DFT (PBEsol) run on NdZnAsO in P4/nmm, (100) surface, 8.0 Å film (remark: doubtful: the result may have an error that comes from the set-up or the analysis) finished: maximum local spin moment = 2.913 μ_B
SCAN+rVV10 run on MgBe2Zn2S5 in R3m (remark: doubtful) finished: conduction-band effective mass = 0.43 m₀
MACE-MPA-0 (machine-learned potential) run on (11-20)-oriented Nd2CN2O2 surface in P-3m1, 3.8 Å thin film finished: E_surf = 0.84 J/m^2
hybrid DFT (HSE06) run on (010)-oriented CdHgSe2 surface in Cm, 10.8 Å thin film finished: EA = 4.50 eV
HISS run on (10-11)-oriented Ba4Zn2In surface in R-3m, 9.8 Å thin film (remark: doubtful: it includes the strain energy of another functional's geometry) finished: E_surf = 0.27 J/m^2
DFT (r2SCAN) run on Nb4GeC2Sb in P-6m2, neutral carbon vacancy, calculated in a cell of 32 atoms finished: average outward breathing displacement of the defect's nearest neighbours = -0.004 angstrom, maximum change in position of a host atom = 0.051 angstrom
DFT (PBEsol) run on TiP2S6 in R3, neutral interstitial lithium, calculated in a cell of 36 atoms finished: calculated max. energy gap near EF = 1.036 eV, calculated highest occupied to lowest unoccupied eigenvalue gap = 0.107 eV
DFT-LDA run on Ta5V2C7 in R-3m (remark: doubtful: it includes the strain energy of another functional's geometry) finished: heat of formation = -0.65 eV/atom
DFT (PBEsol) run on AuAsTe, (010) film, about 8 Å thick (on the ordered crystal's own axes), with Sb for the outermost As finished: DOS within ~0.2 eV of EF = 0.389 states/eV per atom
DFT (r2SCAN) run on (100)-oriented Ag2GeSTe2 surface in Cmc21, 13.0 Å thin film finished: EA = 4.46 eV
optB86b-vdW run on YScRhPt in P4mm, neutral platinum vacancy, calculated in a cell of 32 atoms finished: DOS within ~0.4 eV of EF = 0.566 states/eV per atom
DFT (r2SCAN) run on (001)-oriented Bi2SSe2 surface in Pnma, 11.5 Å thin film finished: EA = 4.19 eV
MS-PBEl run on hexagonal Sb2Te, cobalt incorporated on the antimony sublattice (site 3 of 3), 1 out of 24 (remark: doubtful: it includes the strain energy of another functional's geometry) finished: ΔE_sub = 1.35 eV
DFT (r2SCAN) run on AuZnGe in F-43m, mercury incorporated on the gold sublattice, 1 out of 8 (remark: doubtful) finished: ΔE_sub = 0.94 eV
r2SCAN+SOC run on (010)-oriented Sr2AlGeP surface in P21/m, 12.7 Å thin film (remark: doubtful: it includes the strain energy of another functional's geometry) finished: E_surf = 0.91 J/m^2
DFT (r2SCAN) run on paramontroseite vanadium dioxide, platinum incorporated on the vanadium sublattice, 1 out of 8 finished: ΔE_sub = 6.12 eV
PBEsol+D3 run on (11-20)-oriented BaCdOS surface in P63mc, 4.2 Å thin film finished: EA = 1.52 eV
DFT (PBEsol) run on Ba3La6Co2Cu in P-31m finished: V/N = 35.4 Å3/atom
hybrid DFT (HSE06) run on Nb3N2 in R-3c, (10-11) surface, 4.3 Å film finished: DOS within ~0.2 eV of EF = 0.197 states/eV per atom
MS-B86bl run on YCo2SiP in I4mm, S substituting for P, 1 in 5 (remark: doubtful: it includes the strain energy of another functional's geometry) finished: ΔE_sub = 0.74 eV
DFT (r2SCAN) run on Te3Se8IO3 in P1, distant dopant pair (remark: doubtful: it includes the strain energy of another functional's geometry) finished: defect–defect interaction energy (negative if attractive) = -0.044 eV
DFT-LDA run on Pt3Ge2 in Cmcm, rhenium incorporated on the platinum sublattice (10-fold site), 8.33% Re doping finished: DOS within ~0.4 eV of EF = 0.437 states/eV per atom
r2SCAN+SOC run on CaYSe2 in P4/mmm, Pb substituting for Ca, 1 in 8 finished: DOS within ~0.4 eV of EF = 0.337 states/eV per atom
SevenNet-l3i5 (machine-learned potential) run on (100)-oriented YPt2GaGe surface in P4/nmm, 6.2 Å thin film finished: E_surf = 0.97 J/m^2
hybrid DFT (HSE06) run on Ti7RhAl4C4 in P-3m1, mid pair finished: DOS within ~0.4 eV of EF = 0.331 states/eV per atom
DFT (PBEsol) run on TlSn2Br5 in Fmmm, cadmium incorporated on the thallium sublattice, 1 out of 4 finished: net magnetic moment of the simulation cell (spin only) = 1 μ_B, maximum local spin moment = 0.398 μ_B
DFT (PBEsol) run on (101)-oriented TbTi2Ga4 surface in I4/mmm, 8.4 Å thin film finished: ⟨dNN⟩ = 2.632 angstrom, slab thickness d between the centres of the outermost atoms = 6.519 angstrom, shortest nearest-neighbor distance = 2.543 angstrom
DFT (r2SCAN) run on A15 Cr3Ge finished: lattice parameter a = 4.546 angstrom; vs experiment: a = 4.623 Å (β-W type)
N12-SX run on (100)-oriented PoGa2Se4 surface in I4/m, 7.5 Å thin film finished: calculated band gap Eg = 2.26 eV
AM05 run on SrGaP in Pnma, arsenic incorporated on the phosphorus sublattice, 1 out of 8 finished: calculated highest occupied to lowest unoccupied eigenvalue gap = 0.000 eV
DFT-LDA run on SnGeBi2Te5 in R3m, indium incorporated on the tin sublattice, 1 out of 4 finished: calculated highest occupied to lowest unoccupied eigenvalue gap = 0.000 eV
HISS run on Sr2Ag2In, thin film exposing the (101) face, ca. 9 Å thick, in the ordered crystal's own setting, outermost Sr sites occupied by Ca finished: DOS within ~0.2 eV of EF = 0.520 states/eV per atom